Calculations on MnFe3Ni2 (C2/m) with MEAM (force field) yield a softest optical mode frequency at q = 0 (negative if unstable) of 14.37 cm^-1.
Calculations on a (010) film of Nb3MoRu2 (about 13 Å thick ({110} on the underlying cubic axes), with Ir for the outermost Ru) with DFT (LDA) yield an E_vac − E_F of 4.7 eV.
With PBEsol+D3(BJ), we obtain for ordered HgSe0.5Te0.5 (P3m1) a calculated bandgap energy of 0.0 eV.
With DFT (r2SCAN), we obtain for a neutral H interstitial in K2Ca2PAs (P4mm) (24-atom cell, from the pure elements) an E_f of 1.2 eV.
Calculations on a Li(Co) center in Mn2CoAl (F-43m) (sublattice concentration 1/8) with PBEsol+DMFT yield a max. long-lived d moment (PM state) of 3.320 μB and a max. instantaneous d moment of 3.534 μB.
Calculations on a Ba(Sr) center in Sr2Ca6RhAg (Fm-3m) (sublattice concentration 1/8) with BLYP yield a near-Fermi-level density of states (DOS, window half-width ≈ 0.4 eV) of 0.672 states/eV per atom.
With hybrid DFT (HSE06), we obtain for TaWO4 (Pmn2_1) a calculated bandgap energy of 0.0 eV.
With hybrid DFT (HSE06), we obtain for a Pb(Si) center in Ca2Pd6Si (R-3m) (sublattice concentration 1/4) an energy of substitution of 2.6 eV.